ωB97M-V without VV10//ωB97X-D3(BJ) gives gaseous V(OH)(OEt)3 (name: triethoxo(hydroxo)vanadium) (remark: not checked against measurements) a static electronic polarizability (αxx + αyy + αzz)/3 of 19.6 Å3.
ωB97M-V without VV10//ωB97X-D3(BJ) predicts that gaseous B(iPr)3 (name: triisopropylborane) (remark: not checked against measurements) has a static electronic polarizability (αxx + αyy + αzz)/3 of 18.6 Å3.
ωB97M-V without VV10//ωB97X-D3(BJ) predicts that gaseous SiF3(hmds) (name: (bis(trimethylsilyl)amino)trifluorosilane) (remark: not checked against measurements) has a static electronic polarizability (αxx + αyy + αzz)/3 of 22.0 Å3.
ωB97M-V without VV10//ωB97X-D3(BJ) predicts that gaseous As(NHMe)3 (name: tris(methylamino)arsine) (remark: not checked against measurements) has a static electronic polarizability (αxx + αyy + αzz)/3 of 14.5 Å3.
ωB97M-V without VV10//ωB97X-D3(BJ) predicts that gaseous CrO2Et2 (name: diethyldioxochromium) (remark: not checked against measurements) has a static electronic polarizability (αxx + αyy + αzz)/3 of 14.4 Å3.
ωB97M-V without VV10//ωB97X-D3(BJ) predicts that gaseous YPhCl2 (name: dichloro(phenyl)yttrium) (remark: not checked against measurements) has a static electronic polarizability (αxx + αyy + αzz)/3 of 20.3 Å3.
ωB97M-V without VV10//ωB97X-D3(BJ) predicts that gaseous WCl5(thf) (name: pentachloro(tetrahydrofuran)tungsten) (remark: not checked against measurements) has a static electronic polarizability (αxx + αyy + αzz)/3 of 25.5 Å3.
ωB97M-V without VV10//ωB97X-D3(BJ) gives gaseous Hf(NMe2)3(SMe) (name: tris(dimethylamido)(methanethiolato)hafnium) (remark: not checked against measurements) a static electronic polarizability (αxx + αyy + αzz)/3 of 27.1 Å3.
ωB97M-V without VV10//ωB97X-D3(BJ) gives gaseous PMe2(OiPr) (name: isopropoxydimethylphosphine) (remark: not checked against measurements) a static electronic polarizability (αxx + αyy + αzz)/3 of 14.4 Å3.
ωB97M-V without VV10//ωB97X-D3(BJ) predicts that gaseous Fe(CO)3(py) (name: tricarbonyl(pyridine)iron) (remark: not checked against measurements) has a static electronic polarizability (αxx + αyy + αzz)/3 of 21.8 Å3.
ωB97M-V without VV10//ωB97X-D3(BJ) predicts that gaseous V(NtBu)Br3 (name: tribromo(tert-butylimido)vanadium) (remark: not checked against measurements) has a static electronic polarizability (αxx + αyy + αzz)/3 of 24.3 Å3.
ωB97M-V without VV10//ωB97X-D3(BJ) gives gaseous LaPhCl2 (name: dichloro(phenyl)lanthanum) (remark: not checked against measurements) a static electronic polarizability (αxx + αyy + αzz)/3 of 21.7 Å3.